PBE predicts that LiMgGa [P-62m] has a volume of 18.1 Å³/atom.

r2SCAN+rVV10 predicts that Sr3CaAg2O6 [Cm] has a density of 5.69 g/cm³, an energy above competing phases of 38 meV/atom, a cohesive energy of 4.79 eV/atom and a states at Fermi level of 0.06 per eV per atom.

r2SCAN predicts that NaAgPdCl6 [P312, trigonal] has a density of 3.70 g/cm³ and a cohesive energy of 2.64 eV/atom.

r2SCAN+rVV10 gives Nb5Te4 [I4/m, tetragonal] a magnetic moment of 0.00 μB/atom.

a learned potential, which relaxed it where DFT didn't predicts that Sr5In2N3 [Cmmm, orthorhombic] has a volume, as a learned potential alone relaxes it of 24.31 Å³ per atom, a formation energy, as a learned potential alone relaxes it of -0.490 eV per atom and an energy above rivals, as a learned potential alone relaxes it of 106 meV per atom.

r2SCAN predicts that ScRh2Zn3 [P-3m1] has a magnetic moment of 0.00 μB/atom.

r2SCAN gives TlAgZnTe2 [I-4m2, tetragonal] an electronic permittivity of 11.68.

phonons alone in PBEsol, at 300 K predicts that NaMgIn2 [P4/mmm, tetragonal] has a mean free path of electrons at 300 K of 13.0 nm.

r2SCAN+rVV10 predicts that PtP2I2 [P21/c] has a lowest optical vibration at Γ of 41 cm⁻¹ and a highest vibration at Γ, with the longitudinal shift of 498 cm⁻¹.

PBEsol gives Li3Cu2P2 [P-4m2, tetragonal] (wavelength: 633, thickness: 10) a contrast of the reflectance between polarisations at 633 nm of 1 points and a redness a* less yellowness b* of 22.

r2SCAN predicts that Sc2Rh5GeB2 [P4/mbm, tetragonal] has a highest vibration at Γ, without the longitudinal shift of 537 cm⁻¹, a lowest optical vibration of 100 cm⁻¹ and a frequency of Sc in step with its own copies of 209 cm⁻¹.

r2SCAN predicts that ScIr2BeB [I4mm, tetragonal] has a formation energy of -0.78 eV/atom.

linear response in r2SCAN gives Li2PdSb [F-43m, cubic] an electron-phonon coupling λ of 0.44.

r2SCAN gives Zr2Zn3Ga3 [Fmmm, orthorhombic] a formation energy of -0.51 eV/atom.

r2SCAN predicts that SrAg2ZrF8 [I422, tetragonal] has a theoretical least direct gap of 3.04 eV.

r2SCAN gives Ba2SrCa [Fm-3m] a formation energy of 0.04 eV/atom.

r2SCAN predicts that MAX-phase Zr2InN has a plasma energy in r2SCAN of 3.74 eV, a resistivity at 300 K of a square wire 8 nm wide in r2SCAN of 48.5 μΩ cm, a phonon-limited resistivity at 77 K by Ziman's formula in r2SCAN of 4.01 μΩ cm, a rise of the phonon-limited resistivity with temperature at 300 K in r2SCAN of 0.39 % per K, a Drude lifetime of the electrons at 300 K of 11.1 fs and a ratio of the highest to the lowest resistivity by direction in r2SCAN of 1.1.

r2SCAN predicts that BaSi8 [P-3m1, trigonal] has a magnetic moment of 0.00 μB/atom.

PBEsol predicts that ScAlCO [R-3m, rhombohedral] (remark: without LO-TO splitting) has a highest zone-center phonon of 737 cm-1.

HSE06 predicts that chalcopyrite AgFeSe2 has a theoretical least direct gap of 1.79 eV.

r2SCAN gives Mg4Rh7P6 [Im-3m, cubic] a magnetic moment of 0.00 μB/atom.

r2SCAN+rVV10 predicts that Hg3Ta2O2F8 [P21/c] has a volume of 17.0 Å³/atom.

r2SCAN predicts that Zr5Sn3N [P6_3/mcm, hexagonal] has a volume of 19.9 Å³/atom.

r2SCAN+rVV10 predicts that K2PdBr4 [P4/mmm] has a lowest optical vibration at Γ of 54 cm⁻¹ and a highest vibration at Γ, with the longitudinal shift of 255 cm⁻¹.

r2SCAN gives AgLuS2 [P-3m1, trigonal] a volume of 20.7 Å³/atom.

an optimally tuned hybrid (PBE-based) gives sinoite (Si2ON2) a theoretical excess of the least direct gap over the band gap, by the optimally tuned hybrid of 0.00 eV, a tuned share of exact exchange at short range of 31.9 % and a spread of the Wannier function that it's tuned on of 1.20 Å².

r2SCAN gives TlInS2 [R-3m, rhombohedral] a hole mass in the heaviest direction of 1.95 mₑ, a holes' distance to the next band at their edge of 1.14 eV, an electrons' least distance to the next band, among the states near their edge of 1.33 eV and a holes' least distance to the next band, among the states near their edge of 0.94 eV.

r2SCAN predicts that Sm3Ga5SnO14 [P3] (remark: 4f moments left out) has a magnetic moment of 0.00 μB/atom.

r2SCAN+U predicts that Zn2FeTaO6 [R3, rhombohedral] has a formation energy of -2.21 eV/atom.

r2SCAN predicts that CaTc2Si2 [I4/mmm, tetragonal] has a volume of 17.4 Å³/atom.

HSE06 gives ZnBeF4 [Cmcm, orthorhombic] a theoretical least direct gap of 7.98 eV.

r2SCAN+rVV10 predicts that YP12I3 [Cmc2_1, orthorhombic] has a formation energy of -0.37 eV/atom.